Calculated properties

Q: What does DFT-HSE06 give for Te substituting for I in NaICl2 (R-3m, rhombohedral) (1 in 7)?
A: The ΔE_sub is 0.8 eV.